Formula	Case	Method	Remark	Result
IrF6 adsorbed on Ir(111) precovered with 21.3 B per nm²	1.03 nm² cell	RPBE//rev-vdW-DF2	the same calculation in rev-vdW-DF2 missed its lab check on clean surfaces; the surface itself rearranges; an adsorbed state may be short-lived; the search may have missed a lower arrangement of the layer	adsorption energy E_ads (negative = bound) -3.81 eV; change in adsorption energy relative to the clean surface (positive = weaker binding) -2.60 eV
amorphous phase of In-Ga-Zn-O with 2:3:1 cation stoichiometry	O atom (bonded to 2 In and 1 Ga; 3.91 Å from the defect) at interstitial H (charge +1; as a hydroxyl; nearest metals Ga at 2.4 Å, Ga at 2.7 Å, Ga at 2.7 Å, Ga at 3.4 Å and In at 3.5 Å)	LAK on r²SCAN geometries	such values missed their lab check; a learned potential made the glass	nuclear quadrupole coupling constant C_Q of ¹⁷O 4.07 MHz
reaction Ru(EtCp)(dmpd)* → Ru(EtCp)* + dmpd* on Ru(0001) precovered with 3.8 NH per nm²	1.59 nm² cell, dmpd: 2,4-dimethylpentadienyl	RPBE//rev-vdW-DF2	the barrier may be too high, as the path starts above the reactants' lowest state; the path may rise further; only an estimate, as no saddle converged	apparent activation barrier, referenced to the gas-phase reactant 3.61 eV
MoOCl₄(ads) → MoCl₄(ads) + O(ads) on Mo(321) at a CH₃ precoverage of 7.2 nm⁻²	A = 1.11 nm²	r²SCAN+rVV10//rev-vdW-DF2	the same calculation in rev-vdW-DF2 missed its lab check on clean surfaces' barriers; the barrier may be too high, as the path starts above the reactants' lowest state; the layer rearranges into a higher form than its reference, and a lower one may exist; the search may have missed a lower arrangement of the layer; any barrier to entering the layer is left out	apparent activation barrier, referenced to the gas-phase reactant -2.17 eV
beta-Ga₂O₃	(In_Ga + V_Ga) complex, charge -1, spin 1, on the Ga site with 4 O at a mean 1.84 Å and the Ga site with 6 O at a mean 2.00 Å, about Cs symmetry, nucleus: O with 2 Ga at 1.98 Å, with the most spin	PBEsol on HSE06 geometries	-	¹⁷O A_iso -13.3 MHz; anisotropic ¹⁷O hyperfine coupling constant b (A∥ = a + 2b) -54.1 MHz; eQV_zz/h at the ¹⁷O nucleus -10.5 MHz; N↑ − N↓ in the atom's Voronoi cell 0.750 electrons
solid Co(C12H15Si)(cod) (C12H15Si has SMILES C[Si](C)(C)[c-]1ccc2ccccc21)	molecular crystal, space group Pbca, 8 formula units per primitive cell	rev-vdW-DF2	-	average Co-C bond distance 2.075 Å; smallest intermolecular H–H separation 2.19 Å; smallest intermolecular C–C separation 3.35 Å; closest approach of carbon and hydrogen atoms in different molecules 2.80 Å
F/Cu(100) with 15.8 F atoms nm⁻² adsorbed on the originally clean surface	removal of one surface atom as Cu(g), cell area 1.01 nm²	rev-vdW-DF2//r²SCAN+rVV10	not checked against measurements; a rebuilt layer, which a real surface needn't reach; an upper bound	minimum removal energy over the sites sampled, any ligands coming from the surface 3.49 eV
a shorted capacitor of tetragonal (P4mm) PbTiO3 (001) on SrO-ended SrRuO3(001) and under Ag(001)	17 cation planes thick, ending in TiO2, cubic perovskite SrRuO3 and fcc Ag strained to fit the film, abrupt single-domain model, polarized away from the top interface	LDA on r²SCAN+rVV10 geometries	not checked against measurements; the top electrode is strained by up to 5.0%; sensitive to the k-mesh; carriers spilled into the film in r2SCAN+rVV10, so barriers and fields reflect a pinned band edge, not the interface	out-of-plane electric field in the film (negative when opposite to the polarization) -3.3 MV/cm